formula, case, functional, remark, ¹⁷O NMR quadrupolar coupling parameter C_Q [MHz], asymmetry parameter of the nuclear quadrupole interaction
amorphous-phase InGaZnO4, "O atom (neighbours Zn at 1.94 Å (which has 4 O), Zn at 1.97 Å (4 O), In at 2.16 Å (4 O), In at 2.16 Å (5 O); 2.74 Å from the defect) at an O vacancy holding two H (charge 0; as two H on metals; the missing O was bonded to 1 In, 1 Ga and 1 Zn; nearest metals Ga at 1.9 Å, Zn at 2.3 Å, In at 2.5 Å, Ga at 2.8 Å and Ga at 3.1 Å)", r2SCAN, such values missed their lab check; a learned potential made the glass; includes a lasting rearrangement of the glass, 1.75, 0.66